DFT results

Q: What does rev-vdW-DF2 give for the reaction Ru(CH3)Cp(CO)2(g) + 14 O3(g) → Ru(s) + 8 CO2(g) + 4 H2(g) + 14 O2(g) (remark: this method missed its lab check, putting depositions too far uphill)?
A: The ZPE-uncorrected reaction energy (electronic energies only) is -47.01 eV, the Δ_rG at 200 °C, p_i = 1 bar for every gas is -54.34 eV, the Δ_rG at 300 °C, p_i = 1 bar for every gas is -55.78 eV and the Δ_rG at 400 °C, p_i = 1 bar for every gas is -57.20 eV.

Q: What does RPBE//rev-vdW-DF2 give for the reaction 1/2 [Ta(CH3O)5]2(g) + 14 AlH(CH3)2(g) → Al3Ta(s) + 5 Al(CH3O)(CH3)2(g) + 6 Al(CH3)3(g) + 7 H2(g) (remark: this method missed its lab check, putting depositions too far uphill)?
A: The ZPE-uncorrected reaction energy (electronic energies only) is -7.33 eV, the Δ_rG at 200 °C, p_i = 1 bar for every gas is -8.25 eV, the Δ_rG at 300 °C, p_i = 1 bar for every gas is -8.50 eV and the Δ_rG at 400 °C, p_i = 1 bar for every gas is -8.75 eV.

Task: estimate the r2SCAN+rVV10//rev-vdW-DF2 result for the reaction Ta((CH3)3CN)(N(CH3)2)3(g) + Si2H6(g) → TaSi2(s) + CH3C(CH2)CH3(g) + 2 CH3NCH2(g) + 2 HCN(g) + 13/2 H2(g) (remark: this method missed its lab check, putting depositions too far uphill).
Answer: ZPE-uncorrected reaction energy (electronic energies only) 7.05 eV, Δ_rG at 200 °C, p_i = 1 bar for every gas -0.21 eV, Δ_rG at 300 °C, p_i = 1 bar for every gas -1.47 eV and Δ_rG at 400 °C, p_i = 1 bar for every gas -2.74 eV

Q: What does optB88-vdW//rev-vdW-DF2 give for the reaction RhCl(PF3)2(g) + 2 O3(g) → Rh(s) + 2 POF3(g) + 1/2 Cl2(g) + 2 O2(g) (remark: this method missed its lab check, putting depositions too far uphill)?
A: The ZPE-uncorrected reaction energy (electronic energies only) is -7.48 eV, the Δ_rG at 200 °C, p_i = 1 bar for every gas is -8.28 eV, the Δ_rG at 300 °C, p_i = 1 bar for every gas is -8.44 eV and the Δ_rG at 400 °C, p_i = 1 bar for every gas is -8.60 eV.

Q: What does optB88-vdW//rev-vdW-DF2 give for the reaction TiI4(g) + 4 SiH2I2(g) → TiSi2(s) + 2 SiI2(g) + 8 HI(g) (remark: this method missed its lab check, putting depositions too far uphill)?
A: The ZPE-uncorrected reaction energy (electronic energies only) is 8.27 eV, the Δ_rG at 200 °C, p_i = 1 bar for every gas is 4.79 eV, the Δ_rG at 300 °C, p_i = 1 bar for every gas is 4.15 eV and the Δ_rG at 400 °C, p_i = 1 bar for every gas is 3.51 eV.

Q: What does optB88-vdW//rev-vdW-DF2 give for the reaction W((CH3)3CN)2(N(CH3)2)2(g) + 4 SiH3Cl(g) → WSi2(s) + 2 CH3C(CH2)CH3(g) + 2 CH3NCH2(g) + 2 SiCl2(g) + 5 H2(g) + 2 NH3(g) (remark: this method missed its lab check, putting depositions too far uphill)?
A: The ZPE-uncorrected reaction energy (electronic energies only) is 4.66 eV, the Δ_rG at 200 °C, p_i = 1 bar for every gas is -1.07 eV, the Δ_rG at 300 °C, p_i = 1 bar for every gas is -2.17 eV and the Δ_rG at 400 °C, p_i = 1 bar for every gas is -3.27 eV.

Task: estimate the rev-vdW-DF2 result for the reaction Pt(CH3)2(CO)2(g) + 1/2 Si2H6(g) → PtSi(s) + 2 CO(g) + 3/2 H2(g) + 2 CH3(g) (remark: this method missed its lab check, putting depositions too far uphill).
Answer: ZPE-uncorrected reaction energy (electronic energies only) 2.58 eV, Δ_rG at 200 °C, p_i = 1 bar for every gas -0.24 eV, Δ_rG at 300 °C, p_i = 1 bar for every gas -0.74 eV and Δ_rG at 400 °C, p_i = 1 bar for every gas -1.25 eV

Task: estimate the r2SCAN+rVV10//rev-vdW-DF2 result for the reaction MoCl4(g) + Si2H6(g) → Mo(s) + 2 SiCl2(g) + 3 H2(g) (remark: this method missed its lab check, putting depositions too far uphill).
Answer: ZPE-uncorrected reaction energy (electronic energies only) 0.88 eV, Δ_rG at 200 °C, p_i = 1 bar for every gas -1.01 eV, Δ_rG at 300 °C, p_i = 1 bar for every gas -1.36 eV and Δ_rG at 400 °C, p_i = 1 bar for every gas -1.71 eV

Task: estimate the r2SCAN+rVV10//rev-vdW-DF2 result for the reaction 57/4 Mo3Si(s) + MoH2Cp2(g) → 19/4 Mo5Si3(s) + 10 Mo2C(s) + 6 H2(g) (remark: this method missed its lab check, putting depositions too far uphill).
Answer: ZPE-uncorrected reaction energy (electronic energies only) -2.19 eV, Δ_rG at 200 °C, p_i = 1 bar for every gas -6.44 eV, Δ_rG at 300 °C, p_i = 1 bar for every gas -7.05 eV and Δ_rG at 400 °C, p_i = 1 bar for every gas -7.68 eV

Q: What does rev-vdW-DF2 give for the reaction 5 Al(CH3)3(g) + TiF4(g) → TiAl(s) + 4 Al(CH3)2F(g) + 7 CH3(g) (remark: this method missed its lab check, putting depositions too far uphill)?
A: The ZPE-uncorrected reaction energy (electronic energies only) is 11.66 eV, the Δ_rG at 200 °C, p_i = 1 bar for every gas is 7.81 eV, the Δ_rG at 300 °C, p_i = 1 bar for every gas is 7.13 eV and the Δ_rG at 400 °C, p_i = 1 bar for every gas is 6.45 eV.

Task: estimate the RPBE//rev-vdW-DF2 result for the reaction Sc(Me-amd)3(g) + 3 [Al(CH3)2Cl]2(g) → Al3Sc(s) + 3 Al(CH3)Cl2(g) + 3 CH3CHNCH3(g) + 9/2 C2H4(g) + 3 HCN(g) + 6 H2(g) (Me-amd: N,N'-dimethylacetamidinate) (remark: this method missed its lab check, putting depositions too far uphill).
Answer: ZPE-uncorrected reaction energy (electronic energies only) 14.33 eV, Δ_rG at 200 °C, p_i = 1 bar for every gas 2.69 eV, Δ_rG at 300 °C, p_i = 1 bar for every gas 0.62 eV and Δ_rG at 400 °C, p_i = 1 bar for every gas -1.44 eV

Task: estimate the r2SCAN+rVV10//rev-vdW-DF2 result for the reaction Co(acac)2(g) + 2 SiH2I2(g) → CoSi2(s) + 2 CH3CCH(g) + 2 HCHO(g) + 2 CO(g) + H2(g) + 4 HI(g) (acac: acetylacetonate) (remark: this method missed its lab check, putting depositions too far uphill).
Answer: ZPE-uncorrected reaction energy (electronic energies only) 10.79 eV, Δ_rG at 200 °C, p_i = 1 bar for every gas 4.23 eV, Δ_rG at 300 °C, p_i = 1 bar for every gas 3.05 eV and Δ_rG at 400 °C, p_i = 1 bar for every gas 1.87 eV

Task: estimate the r2SCAN+rVV10//rev-vdW-DF2 result for the reaction Ru(acac)2(CO)2(g) + 3/2 SiH3Cl(g) → RuSi(s) + 4/5 CH2CCCCH2(g) + 1/2 SiHCl3(g) + 2 CH3CHO(g) + 4 CO(g) + 17/5 H2(g) (acac: acetylacetonate) (remark: this method missed its lab check, putting depositions too far uphill).
Answer: ZPE-uncorrected reaction energy (electronic energies only) 8.34 eV, Δ_rG at 200 °C, p_i = 1 bar for every gas 1.59 eV, Δ_rG at 300 °C, p_i = 1 bar for every gas 0.38 eV and Δ_rG at 400 °C, p_i = 1 bar for every gas -0.84 eV

Task: estimate the rev-vdW-DF2 result for the reaction Ti(CH3)2Cp2(g) + 7/2 [AlI3]2(g) + 17/2 H2(g) → Al3Ti(s) + 2 AlCp(g) + 2 Al(CH3)I2(g) + 17 HI(g) (remark: this method missed its lab check, putting depositions too far uphill).
Answer: ZPE-uncorrected reaction energy (electronic energies only) 20.32 eV, Δ_rG at 200 °C, p_i = 1 bar for every gas 13.44 eV, Δ_rG at 300 °C, p_i = 1 bar for every gas 12.16 eV and Δ_rG at 400 °C, p_i = 1 bar for every gas 10.92 eV

Q: What does r2SCAN+rVV10//rev-vdW-DF2 give for the reaction 10/3 NbSi2(s) + NbCp(CO)4(g) → 2 SiO2(s) + 13/3 NbC(s) + 14/3 SiC(s) + 5/2 H2(g) (remark: this method missed its lab check, putting depositions too far uphill)?
A: The ZPE-uncorrected reaction energy (electronic energies only) is -15.83 eV, the Δ_rG at 200 °C, p_i = 1 bar for every gas is -16.14 eV, the Δ_rG at 300 °C, p_i = 1 bar for every gas is -16.07 eV and the Δ_rG at 400 °C, p_i = 1 bar for every gas is -16.01 eV.

Task: estimate the rev-vdW-DF2 result for the reaction Ru(s) + Al(CH3)3(g) → RuAl(s) + 3/4 C(s) + 9/4 CH4(g) (remark: this method missed its lab check, putting depositions too far uphill).
Answer: ZPE-uncorrected reaction energy (electronic energies only) -2.53 eV, Δ_rG at 200 °C, p_i = 1 bar for every gas -2.86 eV, Δ_rG at 300 °C, p_i = 1 bar for every gas -2.93 eV and Δ_rG at 400 °C, p_i = 1 bar for every gas -2.99 eV

Task: estimate the r2SCAN+rVV10//rev-vdW-DF2 result for the reaction Cu(hfac)2(g) + 4 AlH3(N(CH3)3)(g) → CuAl2(s) + 2 AlH2(hfac)(g) + 4 N(CH3)3(g) + 4 H2(g) (hfac: hexafluoroacetylacetonate) (remark: this method missed its lab check, putting depositions too far uphill).
Answer: ZPE-uncorrected reaction energy (electronic energies only) -3.09 eV, Δ_rG at 200 °C, p_i = 1 bar for every gas -6.41 eV, Δ_rG at 300 °C, p_i = 1 bar for every gas -7.05 eV and Δ_rG at 400 °C, p_i = 1 bar for every gas -7.69 eV

Task: estimate the rev-vdW-DF2 result for the reaction 2 Ni(Me-amd)2(g) + SiH4(g) → Ni2Si(s) + 4 CH3CHNCH3(g) + 4 HCN(g) + 4 H2(g) (Me-amd: N,N'-dimethylacetamidinate) (remark: this method missed its lab check, putting depositions too far uphill).
Answer: ZPE-uncorrected reaction energy (electronic energies only) 3.97 eV, Δ_rG at 200 °C, p_i = 1 bar for every gas -3.22 eV, Δ_rG at 300 °C, p_i = 1 bar for every gas -4.50 eV and Δ_rG at 400 °C, p_i = 1 bar for every gas -5.78 eV

Q: What does r2SCAN+rVV10//rev-vdW-DF2 give for the reaction Co(iPr-dad)2(g) + 37/2 AlH(CH3)2(g) → CoAl(s) + 35/2 AlH2(CH3)(g) + 21/2 CH3CCH(g) + 4 HCN(g) + 14 H2(g) (iPr-dad: 1,4-diisopropyl-1,4-diazabutadiene) (remark: this method missed its lab check, putting depositions too far uphill)?
A: The ZPE-uncorrected reaction energy (electronic energies only) is 45.55 eV, the Δ_rG at 200 °C, p_i = 1 bar for every gas is 23.60 eV, the Δ_rG at 300 °C, p_i = 1 bar for every gas is 20.04 eV and the Δ_rG at 400 °C, p_i = 1 bar for every gas is 16.51 eV.

Task: estimate the optB88-vdW//rev-vdW-DF2 result for the reaction Ni(iPr-dad)2(g) + 6 SiH2Cl2(g) → NiSi2(s) + iPr-dad(g) + 4 SiHCl3(g) + CH3CHCH2(g) + CH2CCH2(g) + 2 HCN(g) + 6 H2(g) (iPr-dad: 1,4-diisopropyl-1,4-diazabutadiene) (remark: this method missed its lab check, putting depositions too far uphill).
Answer: ZPE-uncorrected reaction energy (electronic energies only) 5.19 eV, Δ_rG at 200 °C, p_i = 1 bar for every gas -1.19 eV, Δ_rG at 300 °C, p_i = 1 bar for every gas -2.32 eV and Δ_rG at 400 °C, p_i = 1 bar for every gas -3.45 eV

Task: estimate the r2SCAN+rVV10//rev-vdW-DF2 result for the reaction Ni(dmap)2(g) + SiH2Cl2(g) → NiSi(s) + 2 CH3N(CH3)CH2C(CH3)O(g) + H2(g) + 2 HCl(g) (dmap: 1-dimethylamino-2-propoxide) (remark: this method missed its lab check, putting depositions too far uphill).
Answer: ZPE-uncorrected reaction energy (electronic energies only) 1.91 eV, Δ_rG at 200 °C, p_i = 1 bar for every gas -0.91 eV, Δ_rG at 300 °C, p_i = 1 bar for every gas -1.42 eV and Δ_rG at 400 °C, p_i = 1 bar for every gas -1.93 eV

Q: What does r2SCAN+rVV10//rev-vdW-DF2 give for the reaction 1/3 IrAl(s) + Al(CH3)2Cl(g) → 1/3 AlCl3(s) + 1/3 IrAl3(s) + 1/2 C(s) + 3/2 CH4(g) (remark: this method missed its lab check, putting depositions too far uphill)?
A: The ZPE-uncorrected reaction energy (electronic energies only) is -1.44 eV, the Δ_rG at 200 °C, p_i = 1 bar for every gas is -1.29 eV, the Δ_rG at 300 °C, p_i = 1 bar for every gas is -1.27 eV and the Δ_rG at 400 °C, p_i = 1 bar for every gas is -1.24 eV.

Task: estimate the RPBE//rev-vdW-DF2 result for the reaction Ru(dmbd)(CO)3(g) + 6 AlH3(N(CH3)3)(g) → RuAl6(s) + dmbd(g) + 6 N(CH3)3(g) + 3 CO(g) + 9 H2(g) (dmbd: 2,3-dimethylbutadiene) (remark: this method missed its lab check, putting depositions too far uphill).
Answer: ZPE-uncorrected reaction energy (electronic energies only) -0.98 eV, Δ_rG at 200 °C, p_i = 1 bar for every gas -8.69 eV, Δ_rG at 300 °C, p_i = 1 bar for every gas -10.18 eV and Δ_rG at 400 °C, p_i = 1 bar for every gas -11.67 eV

Task: estimate the optB88-vdW//rev-vdW-DF2 result for the reaction Ir(EtCp)(cod)(g) + Al(C2H5)3(g) → IrAl(s) + cyclo[C(CCH2)CHCHCHCH](g) + 7 C2H4(g) + H2(g) (cod: 1,5-cyclooctadiene) (remark: this method missed its lab check, putting depositions too far uphill).
Answer: ZPE-uncorrected reaction energy (electronic energies only) 4.83 eV, Δ_rG at 200 °C, p_i = 1 bar for every gas -1.21 eV, Δ_rG at 300 °C, p_i = 1 bar for every gas -2.31 eV and Δ_rG at 400 °C, p_i = 1 bar for every gas -3.41 eV

Q: What does RPBE//rev-vdW-DF2 give for the reaction Nb(CH3)3Cl2(g) + 3 SiH4(g) → NbSi2(s) + SiCl2(g) + 9/2 H2(g) + 3 CH4(g) (remark: this method missed its lab check, putting depositions too far uphill)?
A: The ZPE-uncorrected reaction energy (electronic energies only) is -3.13 eV, the Δ_rG at 200 °C, p_i = 1 bar for every gas is -5.32 eV, the Δ_rG at 300 °C, p_i = 1 bar for every gas is -5.78 eV and the Δ_rG at 400 °C, p_i = 1 bar for every gas is -6.24 eV.

Q: What does RPBE//rev-vdW-DF2 give for the reaction 3 Ir(CH2CHCH2)(CO)3(g) + 5/2 Si2H6(g) → Ir3Si5(s) + 3 CH3CHCH2(g) + 9 CO(g) + 6 H2(g) (remark: this method missed its lab check, putting depositions too far uphill)?
A: The ZPE-uncorrected reaction energy (electronic energies only) is -1.32 eV, the Δ_rG at 200 °C, p_i = 1 bar for every gas is -9.27 eV, the Δ_rG at 300 °C, p_i = 1 bar for every gas is -10.81 eV and the Δ_rG at 400 °C, p_i = 1 bar for every gas is -12.34 eV.

Task: estimate the r2SCAN+rVV10//rev-vdW-DF2 result for the reaction MoH2Cp2(g) + 5 SiH2Cl2(g) → MoSi2(s) + 3 SiCl2(g) + 5 C2H2(g) + 4 H2(g) + 4 HCl(g) (remark: this method missed its lab check, putting depositions too far uphill).
Answer: ZPE-uncorrected reaction energy (electronic energies only) 18.11 eV, Δ_rG at 200 °C, p_i = 1 bar for every gas 10.33 eV, Δ_rG at 300 °C, p_i = 1 bar for every gas 8.88 eV and Δ_rG at 400 °C, p_i = 1 bar for every gas 7.42 eV

Q: What does rev-vdW-DF2 give for the reaction IrCp(CO)2(g) + 23/4 O2(g) → Ir(s) + 5 CO2(g) + 2 CO(g) + H2(g) + 3/2 H2O(g) (remark: this method missed its lab check, putting depositions too far uphill)?
A: The ZPE-uncorrected reaction energy (electronic energies only) is -22.80 eV, the Δ_rG at 200 °C, p_i = 1 bar for every gas is -24.50 eV, the Δ_rG at 300 °C, p_i = 1 bar for every gas is -24.83 eV and the Δ_rG at 400 °C, p_i = 1 bar for every gas is -25.17 eV.

Task: estimate the rev-vdW-DF2 result for the reaction Ni(iPr-dad)2(g) + 3 AlH3(N(CH3)3)(g) → NiAl3(s) + 4 CH3CH(CH3)NCH2(g) + 3 N(CH3)3(g) + 5/2 H2(g) (iPr-dad: 1,4-diisopropyl-1,4-diazabutadiene) (remark: this method missed its lab check, putting depositions too far uphill).
Answer: ZPE-uncorrected reaction energy (electronic energies only) -0.67 eV, Δ_rG at 200 °C, p_i = 1 bar for every gas -4.71 eV, Δ_rG at 300 °C, p_i = 1 bar for every gas -5.54 eV and Δ_rG at 400 °C, p_i = 1 bar for every gas -6.37 eV

Task: estimate the r2SCAN+rVV10//rev-vdW-DF2 result for the reaction 4/3 NiAl(s) + Al(CH3)2Cl(g) → 2/3 Ni2Al3(s) + 1/3 AlCl3(s) + 1/2 C(s) + 3/2 CH4(g) (remark: this method missed its lab check, putting depositions too far uphill).
Answer: ZPE-uncorrected reaction energy (electronic energies only) -1.47 eV, Δ_rG at 200 °C, p_i = 1 bar for every gas -1.28 eV, Δ_rG at 300 °C, p_i = 1 bar for every gas -1.24 eV and Δ_rG at 400 °C, p_i = 1 bar for every gas -1.20 eV

Q: What does r2SCAN+rVV10//rev-vdW-DF2 give for the reaction 28 TiAl(s) + Al(C2H5)3(g) → 29/2 TiAl2(s) + 15/2 TiH2(s) + 6 TiC(s) (remark: this method missed its lab check, putting depositions too far uphill)?
A: The ZPE-uncorrected reaction energy (electronic energies only) is -18.50 eV, the Δ_rG at 200 °C, p_i = 1 bar for every gas is -17.09 eV, the Δ_rG at 300 °C, p_i = 1 bar for every gas is -16.57 eV and the Δ_rG at 400 °C, p_i = 1 bar for every gas is -16.07 eV.

Task: estimate the RPBE//rev-vdW-DF2 result for the reaction 2 TaCl5(g) + 13/2 [AlH(CH3)2]2(g) → Ta2Al(s) + 5 Al(CH3)3(g) + 4 Al(CH3)2Cl(g) + 3 Al(CH3)Cl2(g) + 13/2 H2(g) (remark: this method missed its lab check, putting depositions too far uphill).
Answer: ZPE-uncorrected reaction energy (electronic energies only) -0.77 eV, Δ_rG at 200 °C, p_i = 1 bar for every gas -8.36 eV, Δ_rG at 300 °C, p_i = 1 bar for every gas -9.82 eV and Δ_rG at 400 °C, p_i = 1 bar for every gas -11.29 eV